## the gas-phase dissociative electron attachment e⁻ + ZrEtCl3 → ZrCl3⁻ + C2H5
ωB97M-V//ωB97X-D3(BJ) results
remark: not checked against measurements; a ground state's spin is unsure
thermochemical threshold at 0 K: 1.38 eV

## Nb adatom on a free-standing 1H-MoS2 monolayer containing a single top-layer S vacancy
rev-vdW-DF2 on r²SCAN+rVV10 geometries results
remark: not checked against measurements; from below, a trap on the path costs more to leave
permeation barrier through the sheet from the upper side, relative to the adsorption site where the atom lands: 4.18 eV
bottom-to-top penetration barrier (Eb) from the as-landed adsorbed state: 1.47 eV

## 180° domain boundary on (10-10) in wurtzite BN, IDB* in the zigzag configuration
LDA on r²SCAN+rVV10 geometries results
remark: not checked against measurements; the path didn't fully converge
areal energy barrier for rigid domain-wall motion by one step: 1662.1 mJ/m²

## gas-phase reaction Fe(chd)(CO)3 → Fe(CO)3 + chd, chd: 1,3-cyclohexadiene
PBE0-D3(BJ) results
remark: not checked against measurements
BDE_298: 227.9 kJ mol⁻¹
reaction entropy at 298 K and 1 bar: 226 J/(mol K)

## amorphous Ga2O3, quenched, defect-free, sample ID 1
r²SCAN ΔSCF results
remark: such values missed their lab check; a learned potential made the glass
change in the average O 1s − Ga 2p binding energy difference relative to crystalline β-Ga2O3: -0.08 eV

## gas-phase reaction MoH2Cp2 + SiCl(OSiH3)3 → MoH2CpCl + Si(OSiH3)3(cyclo[CHCHCHCHCH]), second reactant: a molecular model of a chloride; surface modeled: silica
transition-state theory with Eckart tunneling on PW6B95-D3(BJ)//ωB97X-D3(BJ) results
remark: not checked against measurements
decadic logarithm of the reaction rate constant in cm³ per molecule per second at 100 °C in the high-pressure limit: -43.4
decadic logarithm of the reaction rate constant in cm³ per molecule per second at 200 °C in the high-pressure limit: -38.0
decadic logarithm of the reaction rate constant in cm³ per molecule per second at 300 °C in the high-pressure limit: -34.4
decadic logarithm of the reaction rate constant in cm³ per molecule per second at 400 °C in the high-pressure limit: -31.8

## HF adsorbed on amorphous SiO2 with 4.1 Si-CH3 per nm², coverage 0.69 per nm², intact
r²SCAN+rVV10 results
remark: one small patch, and a learned potential made the glass
slab deformation energy: 0.05 eV
molecular deformation energy on adsorption: 0.02 eV
interaction energy between the deformed adsorbate and the deformed surface: -0.55 eV
nonlocal correlation contribution to the adsorption energy (dispersion): -0.10 eV
ΔZPE_ads: 0.08 eV
highest harmonic vibrational frequency of the adsorbate: 3559 cm-1

## WO(C2H5)F3 adsorbate on W(110)
optB88-vdW//rev-vdW-DF2 results
remark: the same calculation in rev-vdW-DF2 missed its lab check
formation energy (reference states: W(s), CH4(g), HF(g), H2O(g), H2(g)): -3.49 eV

## a-InGaZnO4 at a low density of 4.75 g/cm³, O atom (bonded to 1 In, 1 Ga and 1 Zn at 1.89 to 2.04 Å), quenched, defect-free, sample ID 7
LAK on r²SCAN geometries results
remark: such values missed their lab check; a learned potential made the glass; the sign means little, as η is near 1
¹⁷O QCC (C_Q): -3.44 MHz

## the reaction Al(C2H5)2(EtCp)* → Al(C2H5)2* + (EtCp)* on Al-terminated RuAl(100)
harmonic transition-state theory on RPBE//rev-vdW-DF2 results
remark: no saddle, and the path may rise further
log10 of the forward rate constant in s⁻¹ at 200 °C: 12.7
log10 of the forward rate constant in s⁻¹ at 300 °C: 12.7
log10 of the forward rate constant in s⁻¹ at 400 °C: 12.7
log₁₀(k_−1/s⁻¹), reverse step, per site with θ = 1 for each reacting adsorbate, T = 300 °C: 8.3
log10 of the reactive sticking coefficient at 300 °C: -8.3

## the Σ3 (110) twist grain boundary in fcc Al
DFT (PBEsol) results
remark: not checked against measurements; the cut leaves faces that lie above the crystal's plain ones
separation work: 1.91 J/m^2

## otherwise bare Al0.5Ga0.5As(110), reaction H* + H* → H2(g) (recombinative desorption) at two bonded surface atoms (Ga-H and As-H), cell cross-section 1.36 nm² parallel to the surface
transition-state theory on ωB97M-V//r²SCAN+rVV10 results
remark: r2SCAN+rVV10 missed its lab check on barriers; a higher saddle may lie on the way; one random arrangement of the alloy
log10 k (k in s⁻¹) at 400 °C: 1.4
log10 k (k in s⁻¹) at 550 °C: 3.5
log10 k (k in s⁻¹) at 700 °C: 5.0

## H interstitial in amorphous In-Ga-Zn-O (In:Ga:Zn = 1:1:2), mean of O bonded to 2 In and 1 Ga
r2SCAN meta-GGA results
remark: a learned potential made the glass; not checked against measurements
ΔE relative to the O-site average, q = +1: -0.02 eV

## IrF6(ad) + SiI3(ad) → IrF5(ad) + SiFI3(ad) on IrSi(011) (Si termination, b < a < c)
optB88-vdW//rev-vdW-DF2 results
remark: the same calculation in rev-vdW-DF2 missed its lab check; only an estimate, as no saddle converged
activation energy Ea (reference: reactants adsorbed separately): 3.27 eV

## MoO2Br2* → MoOBr2* + O* on Mo(110) precovered with 3.6 C2H5/nm², 1.12 nm² of surface per periodic cell
RPBE//rev-vdW-DF2 results
remark: the layer rearranges into a higher form than its reference, and a lower one may exist
Ea,app (from the gas-phase reactant): -2.41 eV
change in apparent activation energy relative to the clean surface, both measured from the gas phase: 0.56 eV

## gas-phase reaction Zn(NEt2)2 + HF → ZnF(NEt2) + HNEt2
r²SCAN-D4//PBE0-D3(BJ) results
remark: not checked against measurements
reaction enthalpy change, ΔH_rxn (298 K): -50.7 kJ mol⁻¹

## ZnF2 bulk (space group P42/mnm), etch reaction ZnF2(s) + 2 CH3OH(g) → Zn(OCH3)2(g) + 2 HF(g)
ωB97M-V//r²SCAN+rVV10 results
remark: only r2SCAN+rVV10 has a lab check's verdict
net reaction energy per atom removed: 3.55 eV

## reaction CH3NH* → CH3N* + H* on Si-terminated ZrSi2(021) (axes c < a < b)
r²SCAN+rVV10//rev-vdW-DF2 results
remark: the same calculation in rev-vdW-DF2 missed its lab check
intrinsic activation energy of the surface step, from the adsorbed reactant: 1.39 eV

## NiBr2 (space group R-3m)
RPBE//rev-vdW-DF2 results
remark: not checked against measurements; open d shells are described poorly without a U
ΔEf (from solid Ni and Br₂ gas): -0.38 eV/atom

## SiF3N(CH3)2 adsorbed on Si/Ti-terminated C54-TiSi2(131) (axes a < b < c)
detailed balance with unit sticking on r²SCAN+rVV10//rev-vdW-DF2 results
remark: the same calculation in rev-vdW-DF2 missed its lab check on binding energies
log10(kd/s⁻¹) for desorption at 200 °C: 5.8
log10(kd/s⁻¹) for desorption at 300 °C: 7.9
log10(kd/s⁻¹) for desorption at 400 °C: 9.3

## NiAl(110) slab, initially bare, with F surface coverage of 1.1 atoms per square nanometre, simulation cell with a 0.92 nm² cross-section parallel to the surface
r²SCAN+rVV10 results
remark: from a provisional projection
⟨ICOHP⟩ of F–Al bonds, added F bound to 1 Al: -6.78 eV
mean fluorine–aluminum bond order (ICOBI) for added fluorine bound to 1 Al: 0.56

## Si(100)-(2×1) slab, one OH plus one H per dimer, every OH on the same row side, etch step (*Si)2(*SiH)Si(OH) + H2O(g) → (*Si)(*SiH)Si(OH)2 + *SiH (H2O breaking the Si-Si back bond), simulation cell with a 1.18 nm² cross-section parallel to the surface
transition-state theory on ωB97M-V//r²SCAN+rVV10 with a CCSD(T) cluster correction results
remark: r2SCAN+rVV10 missed its lab check on barriers
log10(rate/s⁻¹) per free site, from the gas at 1 Torr and 25 °C: -17.3
log10(rate/s⁻¹) per free site, from the gas at 1 Torr and 250 °C: -9.1
log10(rate/s⁻¹) per free site, from the gas at 1 Torr and 600 °C: -4.6
log10 k (k in s⁻¹) at 25 °C, starting from the adsorbed state: -16.1
log10 k (k in s⁻¹) at 250 °C, starting from the adsorbed state: -3.9
log10 k (k in s⁻¹) at 600 °C, starting from the adsorbed state: 2.6

## zinc-blende InP (space group F-43m), P on In's site next to Si on In's site, charge +1, Cs symmetry, local vibrational mode: the 9th highest of 10 found about its light atoms, in a phonon gap
r2SCAN meta-GGA results
remark: the defect has a further local mode, which wasn't calculated; further local modes may be missing
modal KE fraction (nearby In, lower value of 2): 0.03
tilt of the defect Si atom's oscillation direction away from ⟨110⟩: 13 deg

## Bi adatom on free-standing 1H-WSe2 monolayer with a WSe_3 vacancy cut from the upper face, one W removed with three of its Se neighbours
HSE06+rVV10 on r²SCAN+rVV10 geometries results
remark: the same calculation in r2SCAN+rVV10 missed its lab check
binding energy at the most stable site, relative to the free atom (positive = bound): 2.94 eV
transition-state energy relative to the isolated atom, for passage through the sheet: -1.46 eV
relative energy of the deepest site (zero: adatom on pristine sheet): -2.60 eV
ETS for penetration vs. adatom on the pristine sheet: -1.12 eV

## monoclinic O2Zr (space group P21/c), barium-for-zirconium substitution
DD-RSH-CAM results
remark: the carriers may be the host's own; a charge may not be stable
upper limit of the stable charge-state range: 2 e

## polar orthorhombic (Pca21) Hf0.5Zr0.5O2 with Ga on 12.5% of the cation sites and compensating vacancies on 3.12% of the O sites, (111) film, in-plane biaxial strain 0%, a single quasi-random Hf14Zr14Ga4O62 configuration
DFT-LDA results
remark: not checked against measurements
mean static dielectric constant at fixed strain: 24.9
ε⊥ (static, normal to the film plane, fixed strain): 27.8
orientationally averaged ε∞: 5.16
static dielectric tensor component ε11 at fixed strain, with 1 along the long axis a: 20.2
low-frequency dielectric constant along [010], clamped cell: 24.8
low-frequency dielectric constant along [001], the polar axis, at constant strain: 29.7

## hcp Ru (20-21)[1-210] symmetric tilt grain boundary containing Ti, 1 solute atom per 0.72 nm²
DFT (PBEsol) results
remark: the same calculation in r2SCAN missed its lab check
E_seg at the most favorable segregation site, relative to a substitutional site in bulk Ru (negative if bound): -0.50 eV

## anatase TiO2 with 1 Ta for Ti and 1 N for O in 8 formula units, lowest arrangement found, stress-free, space group Cm
r²SCAN+rVV10 results
remark: not checked against measurements
ECoN(Ta): 5.9
greatest distance of any Ta atom from its ideal site: 0.03 Å
greatest distance of any O atom from its ideal site: 0.05 Å
greatest distance of any N atom from its ideal site: 0.03 Å

## Mg–Re pair (neutral atoms, isolated), different orbitals for different spins, lowest state found
scalar-relativistic ωB97M-V results
remark: unlike r2SCAN's
Nα − Nβ at R = 2 Å: 5

## amorphous Si3N4 with 4.3 × 10¹⁴ F/cm² and 4.3 × 10¹⁴ NH/cm², reaction MoCl5 → MoCl4* + Cl* (opening one of the surface's Si-N bonds), cell footprint 1.16 nm²
HSE06-D3(BJ)//r²SCAN+rVV10 results
remark: not checked against measurements; its edge-sharing tetrahedra may be unusually reactive; one patch of a glass that a learned potential made; the slab has a lower form
energy change of reaction from isolated reactants to adsorbed products: -1.06 eV

## Al3Nb (space group I4/mmm), mode I cleavage on (001), D022 structure, cut between atomic planes 2.14 Å apart, with Al outermost on one side and Nb and Al on the other
r2SCAN meta-GGA results
unrelaxed separation energy at an opening displacement of 0.15 Å: 0.114 J/m^2
unrelaxed separation energy at an opening displacement of 0.3 Å: 0.400 J/m^2
unrelaxed separation energy at an opening displacement of 0.45 Å: 0.788 J/m^2
unrelaxed separation energy at an opening displacement of 0.6 Å: 1.219 J/m^2
unrelaxed separation energy at an opening displacement of 0.66 Å: 1.399 J/m^2
unrelaxed separation energy at an opening displacement of 0.8 Å: 1.816 J/m^2

## gas-phase reaction CrO2Cl2 → CrOCl2 + O
a collision-limit estimate on CCSD(T)//PBE0-D3(BJ) results
remark: not checked against measurements; the program warned about an electronic state; a large T1 diagnostic
log10(k∞,max/s⁻¹) at 200 °C: -25.0
log10(k∞,max/s⁻¹) at 300 °C: -17.4
log10(k∞,max/s⁻¹) at 400 °C: -12.1